ωB97M-V//r²SCAN+rVV10 predicts that the reaction Al(CH3)* + 2 F* → Al vacancy + AlF2(CH3)(g) at a top Al atom (originally bonded to 6 F) on six-coordinate site of α-AlF3(01-12) (1.92 nm² surface cell) (remark: not checked against measurements) has a desorption energy of the volatile etch product of 5.15 eV. HSE06-D3(BJ)//r²SCAN+rVV10 gives the reaction Zr* + 4 F* → Zr vacancy + ZrF4(g) at a top Zr atom (originally bonded to 6 F; already out on the surface, 6.4 Å from its lattice site) on fluorinated m-ZrO2(-111) with 18.0 F/nm² (1.33 nm² supercell with the surface rebuilt) (remark: not checked against measurements; the surface has many rebuilt forms, and lower ones may exist; the surface is metastable, as it has a lower form) a desorption energy of the volatile etch product of 2.46 eV.